DFT results

- substitutional C on the O site in freestanding BiOCl monolayer: r2SCAN+rVV10 (remark: one charge is never the lowest in HSE06 (negative U); such values missed their lab check) (+/2+) double donor level above the valence band 2.06 eV, (+/2+) double donor level below the conduction band 1.13 eV, (+2/+1) charge transition level relative to the vacuum level -5.65 eV, (0/+) donor level above the valence band 1.90 eV, (0/+) donor level below the conduction band 1.29 eV, (+1/0) charge transition level relative to the vacuum level -5.81 eV
- H-terminated Si(111) (one H per top Si atom) with 5.2 HF per nm² adsorbed, reaction HF(g) → HF(surface, split or whole), cell area 1.15 nm²: HSE06//r2SCAN+rVV10 (remark: r2SCAN+rVV10 missed its lab check on metals; a rebuilt layer, which a real surface needn't reach) avg. reaction energy, zero to current coverage -0.88 eV, average ΔE of reaction over the coverage range from 3.5 per nm² to the present coverage -0.77 eV
- amorphous SiO2 on β-Ga2O3(001), model's 8 Ga atoms bonded to five O in the β-Ga2O3 in a stack: PBEsol on HSE06 geometries (remark: atoms' shifts narrowly missed their lab check; one small model of the interface) mean initial-state Ga 2p binding-energy shift (relative to the mean line inside the β-Ga2O3) 0.30 eV, lowest initial-state Ga 2p binding-energy shift (relative to the mean line inside the β-Ga2O3) 0.00 eV, highest initial-state Ga 2p binding-energy shift (relative to the mean line inside the β-Ga2O3) 0.71 eV
- reaction Ru(Cp)* → Ru(cyclo[CCHCHCHCH])* + H* on Ru(0001) precovered with 3.9 N per nm², A = 1.02 nm²: r2SCAN+rVV10//rev-vdW-DF2 (remark: the same calculation in rev-vdW-DF2 missed its lab check on clean surfaces' barriers; the layer rearranges into a higher form than its reference, and a lower one may exist; the search may have missed a lower arrangement of the layer) activation energy from the adsorbed reactant 1.19 eV, reverse activation energy relative to the separately adsorbed products 0.51 eV